{"formula": "triclinic AlHgCl4", "sg": "P-1", "xc": "hybrid DFT (HSE06)", "calculated Eg^dir [eV]": 3.89}
{"formula": "beta-magnesium arsenide", "sg": "P-3m1", "xc": "DFT (r2SCAN)", "remark": "without LO-TO splitting", "maximum zone-center phonon frequency (no LO-TO splitting) [cm⁻¹]": 291}
{"formula": "rhombohedral BiSnKAs2", "sg": "R3m", "xc": "r2SCAN+rVV10", "signed distance to the hull of all other phases (positive above) [meV/atom]": -15}
{"formula": "SrLa4Ti4O15", "sg": "P-3c1", "case": "(01-16) surface", "xc": "DFT (r2SCAN)", "surface energy γ [J m-2]": 1.15}
{"formula": "tetragonal PtBa2O", "sg": "I4/mcm", "xc": "hybrid DFT (HSE06)", "crystal density [g/cm^3]": 7.82, "signed distance to the hull of all other phases (positive above) [meV/atom]": 101}
{"formula": "monoclinic TiPbSiO5", "sg": "C2/c", "xc": "DFT (r2SCAN)", "net magnetization [μB per atom]": 0.00}
{"formula": "monoclinic Re3Sc2Si4", "sg": "P21/c", "xc": "DFT (r2SCAN)", "net magnetization [μB per atom]": 0.00}
{"formula": "orthorhombic sodium gallium hydride (NaGaH4)", "sg": "Cmcm", "xc": "r2SCAN+rVV10", "crystal density [g/cm^3]": 2.12, "signed distance to the hull of all other phases (positive above) [meV/atom]": -15, "cohesive energy of the solid [eV per atom]": 2.42}
{"formula": "tetragonal TlLi4", "sg": "I4/m", "xc": "DFT (r2SCAN)", "highest Γ-point phonon frequency without LO–TO splitting [cm⁻¹]": 344, "minimum optical vibrational frequency [cm⁻¹]": 144, "RMS phonon frequency [cm⁻¹]": 242}
{"formula": "CaPtGe", "sg": "P63/mmc", "xc": "DFT (PBEsol)", "net magnetization [μB per atom]": 0.00}
{"formula": "rhombohedral Zr2HfB2C2", "sg": "R-3m", "xc": "DFT (r2SCAN)", "heat of formation [eV per atom]": -1.02}
{"formula": "cubic AlIr3Ti4", "sg": "Im-3m", "xc": "DFT (PBE)", "net magnetization [μB per atom]": 0.00}
{"formula": "rhombohedral Be3NiTi2", "sg": "R-3m", "xc": "DFT (r2SCAN)", "maximum local magnetic moment [Bohr magnetons]": 0.74, "magnetization [T]": 0.35, "abs(P(EF)) [%]": 28, "energy gain of the FM state over the most stable alternative spin configuration [meV per magnetic atom]": 32}
{"formula": "rhombohedral trinickel phosphide (Ni3P)", "sg": "R3", "xc": "DFT (r2SCAN)", "heat of formation [eV per atom]": -0.33, "measured": "Ni3P (I-4): formation enthalpy = -50.2 kcal/mol (298 K)"}
{"formula": "cubic NiCeGe", "sg": "F-43m", "case": "temperature: 300", "xc": "Boltzmann equation in PET-OMat (on a structure that the potential relaxed and DFT didn't)", "mean lattice thermal conductivity κL at room temperature (BTE, machine learning potential) [W/m·K]": 1.80, "lattice thermal conductivity along the most conductive direction at room temperature from the Boltzmann transport equation with a machine-learned potential [W/m·K]": 1.80, "phonon thermal conductivity κph in the direction where it is lowest, from the Boltzmann equation with an ML potential at room temperature [W/m·K]": 1.80, "MLIP-based Boltzmann-transport lattice thermal conductivity anisotropy (highest/lowest direction) at room temperature": 1.00, "κL,avg (300 K, isotopically pure, BTE, MLIP) [W/m·K]": 1.80, "mean relative phonon linewidth at room temperature (BTE, machine-learning potential) [%]": 5.1}
{"formula": "Ca2WO5", "sg": "C2/c", "xc": "DFT (r2SCAN)", "heat of formation [eV per atom]": -2.95}